Calculated properties

r2SCAN predicts that the (11-20) surface of LaAgO2 [P63/mmc] (3.8 Å film) has an ionization potential of 4.87 eV.

PBEsol gives a (110)-oriented slab of europium monoxide (EuO) (about 9 Å thick, with Y for the outermost Eu) a magnetic moment of 2.22 μB/atom.

LDA predicts that GeSi5 [#12] has a volume of 19.9 Å³/atom.

LAK predicts that neutral antisite Y on the Pb sublattice in Y-Au-Pb compound YAuPb [#216] (24-atom cell) (remark: doubtful) has a density of states within about 0.4 eV of the Fermi level of 0.239 states/eV per atom.

PBE gives ordered LiCl0.5I0.5(11-20) [#166] (6.0 Å film) an electron affinity of 2.27 eV.

PBEsol predicts that a (10-11) slab of barium cadmium antimonide (BaCd2Sb2) [#164] (3.7 Å film) has an electron affinity of 3.32 eV.

PBEsol gives a neutral Ga-site vacancy in ordered In0.5Ga0.5Te [#166] (28-atom cell) a density of states within about 0.4 eV of the Fermi level of 0.375 states/eV per atom.

r2SCAN+D3(BJ) gives a sheet of YCl3 [C2/m] (1 layer) a hole mass (harmonic mean over directions) of 2.945 m_e.